Calculated properties

crystal & case & method & remark & result \\
\hline
amorphous oxide of In and Zn in the atomic ratio 1:1 & In atom (bonded to 5 O; to 6 O without the defect; 2.58 Å from the defect) at interstitial H (charge -1; as a hydroxyl; nearest metals In at 2.6 Å, Zn at 2.6 Å, In at 2.6 Å, Zn at 2.7 Å and In at 2.9 Å) & LAK on r²SCAN geometries & such values missed their lab check, which had only other elements; a learned potential made the glass; it may ionize in a larger cell; metals trap two of the electrons, and in HSE06 such forms are almost never as stable as charge +1 & ¹¹⁵In quadrupolar coupling constant C_Q -155 MHz \\
low-density non-crystalline InGaZnO$_4$ (mass density 5.24 g/cm³) & In atom (bonded to 5 O at 2.05 to 2.33 Å), pristine, quenched model 3 & LAK on r²SCAN geometries & such values missed their lab check, which had only other elements; a learned potential made the glass; the sign means little, as η is near 1 & ¹¹⁵In quadrupolar coupling constant C_Q 193 MHz \\
amorphous oxide with a metal composition of In:Ga:Zn = 3:2:1 & In atom (with a share of the trapped electrons; neighbours O at 2.04, 2.18, 2.19 and 2.50 Å; nearest metal Ga at 2.94 Å; 4.62 Å from the defect) at an O vacancy holding one H (charge -1; as H on metal; the missing O was bonded to 2 In and 2 Ga; nearest metals In at 2.0 Å, In at 2.3 Å, Ga at 2.3 Å, Ga at 2.3 Å and In at 2.9 Å) & HSE06 on r²SCAN geometries & such values missed their lab check, which had only other elements; a learned potential made the glass; it may ionize in a larger cell; metals trap two of the electrons, and in HSE06 such forms are almost never as stable as charge +1 & ¹¹⁵In quadrupolar coupling constant C_Q 279 MHz; electric field gradient asymmetry parameter 0.40 \\
amorphous oxide with a metal composition of In:Ga:Zn = 3:1:2 & In atom (bonded to 5 O at 2.06 to 2.17 Å), pristine, quenched model 6 & LAK on r²SCAN geometries & such values missed their lab check, which had only other elements; a learned potential made the glass & ¹¹⁵In quadrupolar coupling constant C_Q 113 MHz \\
amorphous oxide with a metal composition of In:Ga:Zn = 2:1:3 & In atom (bonded to 4 O and 1 H; to 5 O without the defect; 1.79 Å from the defect) at an O vacancy holding one H (charge +1; as H on metal; the missing O was bonded to 2 In and 2 Zn; nearest metals In at 1.9 Å, Zn at 1.9 Å, In at 2.4 Å, Zn at 2.4 Å and Zn at 3.7 Å) & DFT (r2SCAN) & such values missed their lab check, which had only other elements; a learned potential made the glass & ¹¹⁵In quadrupolar coupling constant C_Q -273 MHz; electric field gradient asymmetry parameter 0.58 \\
amorphous form of In$_2$O$_3$ & In atom (bonded to 6 O at 2.08 to 2.27 Å), pristine, quenched model 2 & r²SCAN with semicore states & such values missed their lab check, which had only other elements; a learned potential made the glass & ¹¹⁵In quadrupolar coupling constant C_Q 226 MHz \\
amorphous oxide of In and Zn in the atomic ratio 5:1 & In atom (bonded to 5 O; 2.29 Å from the defect) at an O vacancy (charge +2; the missing O was bonded to 4 In; nearest metals In at 2.3 Å, In at 2.5 Å, In at 2.6 Å, In at 2.7 Å and Zn at 3.2 Å) & HSE06 on r²SCAN geometries & such values missed their lab check, which had only other elements; a learned potential made the glass & ¹¹⁵In quadrupolar coupling constant C_Q 327 MHz \\
amorphous In-Ga-Zn oxide (In:Ga:Zn = 3:1:1) & In atom (bonded to 6 O; 2.78 Å from the defect) at interstitial H (charge -1; as H on metal; nearest metals In at 1.8 Å, Ga at 1.9 Å, In at 2.8 Å, In at 3.0 Å and In at 3.2 Å) & HSE06 on r²SCAN geometries & such values missed their lab check, which had only other elements; a learned potential made the glass; usually not the lowest form at this charge & ¹¹⁵In quadrupolar coupling constant C_Q -268 MHz \\
amorphous In-Ga-Zn oxide (In:Ga:Zn = 4:2:3) & In atom (bonded to 5 O; 3.83 Å from the defect) at interstitial H (charge -1; as H on metal; nearest metals Zn at 1.6 Å, In at 1.9 Å, In at 2.4 Å, In at 3.1 Å and In at 3.2 Å) & DFT (r2SCAN) & such values missed their lab check, which had only other elements; a learned potential made the glass; usually not the lowest form at this charge; includes a lasting rearrangement of the glass & ¹¹⁵In quadrupolar coupling constant C_Q 123 MHz; electric field gradient asymmetry parameter 0.89 \\
amorphous oxide with a metal composition of In:Ga:Zn = 4:1:1 & In atom (bonded to 6 O at 2.07 to 2.31 Å), pristine, quenched model 1 & LAK on r²SCAN geometries & such values missed their lab check, which had only other elements; a learned potential made the glass & ¹¹⁵In quadrupolar coupling constant C_Q -200 MHz \\
amorphous oxide of In and Ga in the atomic ratio 1:2 & In atom (with a share of the trapped electrons; neighbours O at 2.21, 2.32 and 2.37 Å; H at 2.26 Å; nearest metal Ga at 3.14 Å; 2.02 Å from the defect) at an O vacancy holding one H (charge -1; as H on metal; the missing O was bonded to 1 In and 3 Ga; nearest metals In at 2.0 Å, Ga at 2.1 Å, Ga at 2.2 Å, Ga at 2.4 Å and Ga at 3.2 Å) & HSE06 on r²SCAN geometries & such values missed their lab check, which had only other elements; a learned potential made the glass; metals trap two of the electrons, and in HSE06 such forms are almost never as stable as charge +1 & ¹¹⁵In quadrupolar coupling constant C_Q -273 MHz; electric field gradient asymmetry parameter 0.40 \\
amorphous oxide of In and Zn in the atomic ratio 1:3 & In atom (bonded to 5 O; 3.64 Å from the defect) at interstitial H (charge -1; as a hydroxyl; nearest metals In at 2.3 Å, Zn at 2.4 Å, Zn at 2.6 Å, In at 2.7 Å and Zn at 2.7 Å) & DFT (r2SCAN) & such values missed their lab check, which had only other elements; a learned potential made the glass; it may ionize in a larger cell; metals trap two of the electrons, and in HSE06 such forms are almost never as stable as charge +1 & ¹¹⁵In quadrupolar coupling constant C_Q 179 MHz; electric field gradient asymmetry parameter 0.72 \\
amorphous oxide with a metal composition of In:Ga:Zn = 2:1:1 & In atom (bonded to 5 O; 3.88 Å from the defect) at an O vacancy (charge +2; the missing O was bonded to 1 In, 1 Ga and 2 Zn; nearest metals Zn at 1.9 Å, In at 2.4 Å, Zn at 2.8 Å, Ga at 2.8 Å and Ga at 3.6 Å) & LAK on r²SCAN geometries & such values missed their lab check, which had only other elements; a learned potential made the glass; includes a lasting rearrangement of the glass & ¹¹⁵In quadrupolar coupling constant C_Q -268 MHz \\
amorphous oxide with a metal composition of In:Ga:Zn = 5:1:6 & In atom (bonded to 5 O; 3.33 Å from the defect) at an O vacancy holding two H (charge 0; as two H on metals; the missing O was bonded to 1 In and 3 Zn; nearest metals Zn at 1.9 Å, Zn at 1.9 Å, In at 2.1 Å, Zn at 2.2 Å and In at 3.6 Å) & DFT (r2SCAN) & such values missed their lab check, which had only other elements; a learned potential made the glass & ¹¹⁵In quadrupolar coupling constant C_Q -88 MHz; electric field gradient asymmetry parameter 0.24 \\
amorphous oxide of In and Ga in the atomic ratio 1:1 & In atom (bonded to 5 O; 3.86 Å from the defect) at interstitial H (charge -1; as a hydroxyl; nearest metals Ga at 2.5 Å, In at 2.6 Å, Ga at 2.8 Å, In at 3.2 Å and In at 3.3 Å) & HSE06 on r²SCAN geometries & such values missed their lab check, which had only other elements; a learned potential made the glass; metals trap two of the electrons, and in HSE06 such forms are almost never as stable as charge +1 & ¹¹⁵In quadrupolar coupling constant C_Q 299 MHz \\
amorphous oxide of In and Ga in the atomic ratio 3:1 & In atom (bonded to 6 O; 3.01 Å from the defect) at interstitial H (charge +1; as a hydroxyl; nearest metals In at 2.7 Å, In at 2.8 Å, In at 2.8 Å, In at 3.0 Å and In at 3.0 Å) & DFT (r2SCAN) & such values missed their lab check, which had only other elements; a learned potential made the glass; includes a lasting rearrangement of the glass & ¹¹⁵In quadrupolar coupling constant C_Q -172 MHz; electric field gradient asymmetry parameter 0.65 \\